First-principles data

crystal	symmetry	method	cohesive energy [eV/atom]	observed
LiAlTe2 (lithium aluminum telluride)	P3m1, no. 156	AFQMC	3.235	-
KIBr2	R-3m, no. 166	AFQMC	2.240	-
NaAgF2	R-3m, no. 166	AFQMC	3.438	-
TeO2	C2	AFQMC	3.595	TeO2 (P41212): cohesive energy 3.57 eV per atom (heats of formation)
Na4HF3	Pm-3m, no. 221	AFQMC	3.484	-
Sr2GeO4 (strontium orthogermanate)	I4/mmm, no. 139	AFQMC	5.305	-
BaBi2S4	R-3m, no. 166	AFQMC	3.652	-
alpha-gallium(III) nitride	-	AFQMC	4.604	cohesive energy 4.56 eV per atom
RbIBr2 (rubidium dibromoiodide)	R-3m, no. 166	AFQMC	2.239	-
cubic boron arsenide	-	AFQMC	4.626	-
NaCuS	P63/mmc, no. 194	AFQMC	3.356	-
gamma-H2CdO2	-	AFQMC	3.433	-